compound  symmetry  method  volume [Å³ per atom]
Cs4MgCl6  R-3c  r2SCAN+rVV10  34.3